DFT results

crystal & symmetry & system & functional & remark & result \\
\hline
Nb & Im-3m & Rh migration by the interstitial mechanism & RPBE on r2SCAN geometries & not checked against measurements & formation energy of the highest transition state for Rh migration, referenced to bulk Rh 2.11 eV \\
hexagonal hafnium diboride (HfB$_{2}$) & P6/mmm & Mn$_\text{i}$ diffusion & r2SCAN & not checked against measurements; may not be converged with the cell's size & formation energy of the highest transition state for Mn migration, referenced to bulk Mn 10.60 eV \\
hexagonal tantalum nitride (TaN) & P$\bar{6}$2m & interstitial vanadium diffusion & RPBE on r2SCAN geometries & not checked against measurements; may not be converged with the cell's size & formation energy of the highest transition state for V migration, referenced to bulk V 8.67 eV \\